Calculated properties

Compound; Case; Theory; Remark; ΔE_removal at the most favorable site found, with any ligands drawn from the surface [eV]
bare Mo(211) following sulfur adsorption, 2.1 × 10¹⁴ cm⁻² S added; removal of one surface atom as Mo(g), 0.97 nm² cell; r2SCAN+rVV10; "not checked against measurements; an upper bound; r2SCAN+rVV10's magnetism here may be an artefact"; 6.83
tetragonal SrTiO3(001), SrO-ended, hydroxylated and restructured, bearing OH bridged between two Sr as well as lattice OH, with 3.3 HF nm⁻² adsorbed; removal of one surface atom as H2O(g), 1.21 nm² cell; rev-vdW-DF2//r2SCAN+rVV10; "not checked against measurements; an upper bound"; 1.01
O-adsorbed GaAs(110) (θ = 4.4 O/nm², initially adsorbate-free surface); removal of one surface atom as Ga(g), 1.35 nm² cell; RPBE//r2SCAN+rVV10; "not checked against measurements; a rebuilt layer, which a real surface needn't reach; an upper bound"; 4.57
diamond(111), with one H on each top C atom, after adsorbing 13.7 H per nm²; removal of one surface atom as CH2(g), 0.88 nm² cell; HSE06//r2SCAN+rVV10; "not checked against measurements; a rebuilt layer, which a real surface needn't reach; an upper bound"; 6.68
Cl-adsorbed InP(110) (θ = 10.9 Cl/nm², initially adsorbate-free surface); removal of one surface atom as InCl3(g), 1.47 nm² cell; HSE06//r2SCAN+rVV10; "not checked against measurements; a rebuilt layer, which a real surface needn't reach; an upper bound"; 1.13
initially bare 4H-SiC(11-20), after adsorbing 22.4 O per nm²; removal of one surface atom as CO2(g), 1.07 nm² cell; r2SCAN+rVV10; "not checked against measurements; a lower structure may exist; a rebuilt layer, which a real surface needn't reach; an upper bound"; 1.65
Ge(100)-(2×1) with singly H-capped dimer atoms and 3.1 O/nm² adsorbed; removal of one surface atom as GeO(g), 1.28 nm² cell; HSE06//r2SCAN+rVV10; "not checked against measurements; a rebuilt layer, which a real surface needn't reach; an upper bound"; 3.86
β-Si3N4(10-10) with 4.5 NH2 and 4.5 NH per nm², after adsorbing 4.5 HF per nm²; removal of one surface atom as NH3(g), 1.32 nm² cell; RPBE//r2SCAN+rVV10; "not checked against measurements; an upper bound"; 0.13
initially clean Cu2O(111) with 0.8 adsorbed HCl molecules per nm²; removal of one surface atom as CuCl(g), 1.24 nm² cell; rev-vdW-DF2//r2SCAN+rVV10; "not checked against measurements; a rebuilt layer, which a real surface needn't reach; an upper bound; its electronic state is in doubt"; 3.13
F-adsorbed NiAl(110) (θ = 17.3 F/nm², initially adsorbate-free surface); removal of one surface atom as AlF3(g), 0.92 nm² cell; r2SCAN+rVV10; "not checked against measurements; a rebuilt layer, which a real surface needn't reach; an upper bound"; 3.45
bare W(110) following nitrogen adsorption, 1.2 × 10¹⁴ cm⁻² N added; removal of one surface atom as W(g), 0.85 nm² cell; rev-vdW-DF2//r2SCAN+rVV10; "not checked against measurements; an upper bound"; 9.82
fluorinated anatase TiO2(101), with 5.2 terminal F and 5.2 bridging F per nm², after adsorbing 0.9 HF per nm²; removal of one surface atom as TiF4(g), 1.16 nm² cell; r2SCAN+rVV10; "not checked against measurements; an upper bound"; 2.18
amorphous HfO2 with 6.7 OH per nm², after adsorbing 0.8 HF per nm²; removal of one surface atom as H2O(g), 1.20 nm² cell; rev-vdW-DF2//r2SCAN+rVV10; "not checked against measurements; a rebuilt layer, which a real surface needn't reach; an upper bound; one patch of a glass that a learned potential made"; 1.31
bare Ru(10-10) following fluorine adsorption, 13.1 × 10¹⁴ cm⁻² F added; removal of one surface atom as Ru(g), 0.92 nm² cell; rev-vdW-DF2//r2SCAN+rVV10; "not checked against measurements; an upper bound; r2SCAN+rVV10's magnetism here may be an artefact"; 6.79
16.4 Br atoms nm⁻² on initially bare CoSi2(111) ending in a Si-Co-Si trilayer; removal of one surface atom as CoBr3(g), 1.10 nm² cell; rev-vdW-DF2//r2SCAN+rVV10; "not checked against measurements; a rebuilt layer, which a real surface needn't reach; an upper bound; its electronic state is in doubt; r2SCAN+rVV10's magnetism here may be an artefact"; 5.21
initially bare Si(111), with adatoms and rest atoms (2×2), after adsorbing 5.9 HBr per nm²; removal of one surface atom as SiBr4(g), 1.53 nm² cell; r2SCAN+rVV10; "not checked against measurements; a rebuilt layer, which a real surface needn't reach; an upper bound"; 2.97
I-adsorbed ZrN(100) (θ = 4.8 I/nm², initially adsorbate-free surface); removal of one surface atom as ZrI4(g), 0.84 nm² cell; rev-vdW-DF2//r2SCAN+rVV10; "not checked against measurements; an upper bound"; 6.70
GaN(0001) with 75% of the surface Ga atoms terminated by NH2 and 25% by NH3, after adsorption of 1.9 HCl/nm²; removal of one surface atom as NH3(g), 1.05 nm² cell; rev-vdW-DF2//r2SCAN+rVV10; "not checked against measurements; a rebuilt layer, which a real surface needn't reach; an upper bound; the polar slab has an unscreened field"; 0.46
initially bare α-Al2O3(1-102), after replacing 6.6 O per nm² by 2 Br each; removal of one surface atom as AlBr3(g), 1.22 nm² cell; rev-vdW-DF2//r2SCAN+rVV10; "not checked against measurements; a rebuilt layer, which a real surface needn't reach; an upper bound"; 1.06
initially bare Ir(111), after adsorbing 5.2 O per nm²; removal of one surface atom as IrO2(g), 0.76 nm² cell; RPBE//r2SCAN+rVV10; "not checked against measurements; an upper bound"; 4.61
initially bare α-MoO3(010), after adsorbing 5.4 HF per nm²; removal of one surface atom as H2O(g), 1.29 nm² cell; RPBE//r2SCAN+rVV10; "not checked against measurements; a rebuilt layer, which a real surface needn't reach; an upper bound; the slab may be too thin"; 0.57
reconstructed NH2-bearing α-cristobalite SiO2(101) carrying 2.5 adsorbed HF per nm²; removal of one surface atom as H2O(g), 1.63 nm² cell; rev-vdW-DF2//r2SCAN+rVV10; "not checked against measurements; an upper bound; the surface is metastable, as it has a lower form"; 5.11
rearranged form of bare C54-TiSi2(001), after adsorbing 7.7 O per nm²; removal of one surface atom as SiO(g), 1.57 nm² cell; r2SCAN+rVV10; "not checked against measurements; a rebuilt layer, which a real surface needn't reach; an upper bound; r2SCAN+rVV10's magnetism here may be an artefact"; 3.98
initially bare NbN(100), after adsorbing 1.3 H per nm²; removal of one surface atom as NbH(g), 0.78 nm² cell; RPBE//r2SCAN+rVV10; "not checked against measurements; an upper bound"; 7.37
bare Ag(111) following oxygen adsorption, 1.2 × 10¹⁴ cm⁻² O added; removal of one surface atom as AgO(g), 0.86 nm² cell; rev-vdW-DF2//r2SCAN+rVV10; "not checked against measurements; an upper bound"; 4.60
rutile GeO2 with 3.7 substitutions per nm² (2 Br for one O) on its originally clean (110) facet; removal of one surface atom as GeBr4(g), 1.07 nm² cell; HSE06//r2SCAN+rVV10; "not checked against measurements; a rebuilt layer, which a real surface needn't reach; an upper bound; sensitive to the slab's thickness; this coverage is unstable against its neighbours, or a lower structure was missed"; -0.06
restructured clean β-Ga2O3(010) after a surface uptake of 7.3 HBr nm⁻²; removal of one surface atom as GaBr3(g), 1.37 nm² cell; rev-vdW-DF2//r2SCAN+rVV10; "not checked against measurements; a rebuilt layer, which a real surface needn't reach; an upper bound"; 1.26
fluorinated m-ZrO2(001) (7.5 bridging F nm⁻²) after exchange of 1.9 O nm⁻² for 2 F apiece; removal of one surface atom as ZrF4(g), 1.07 nm² cell; r2SCAN+rVV10; "not checked against measurements; a rebuilt layer, which a real surface needn't reach; an upper bound"; 4.66
bare Pd(111) following bromine adsorption, 1.3 × 10¹⁴ cm⁻² Br added; removal of one surface atom as Pd(g), 0.79 nm² cell; RPBE//r2SCAN+rVV10; "not checked against measurements; an upper bound; its electronic state is in doubt; r2SCAN+rVV10's magnetism here may be an artefact"; 3.81
Si0.5Ge0.5(100)-(2×1), with one H on each dimer atom, after adsorbing 6.5 O per nm²; removal of one surface atom as GeO(g), 1.23 nm² cell; HSE06//r2SCAN+rVV10; "not checked against measurements; a rebuilt layer, which a real surface needn't reach; an upper bound; one random arrangement of the alloy"; 5.14